Computed values

1. Co3Sn2 (R-3m), +4.5% biaxial strain in the (0001) plane: PBE magnetization M 0.43 μ_B/atom
2. CdMnTe$_{2}$ (No. 8), strained +1.5% in shear between [100] and [010]: rSCAN magnetization M 0.00 μ_B/atom
3. CdNiO$_{2}$ (No. 166): PBEsol magnetization M 0.00 μ_B/atom
4. NbO$_{8}$RuV$_{2}$ (No. 12): vdW-DF-C09 magnetization M 0.05 μ_B/atom
5. S$_{4}$SbV (No. 187), opposite spins on successive (10$\bar{1}$0) layers: PBE+D3(BJ) magnetization M 0.00 μ_B/atom
6. AlCoRuSn (No. 99), biaxial ε$_{∥}$ = +1%, (001) plane: PBE magnetization M 0.10 μ_B/atom
7. CoMg2 (P-3m1): LDA magnetization M 0.39 μ_B/atom
8. CrF$_{6}$Li$_{2}$ (No. 136), uniaxial strain ∥ [001]: +1%: PBEsol magnetization M 0.22 μ_B/atom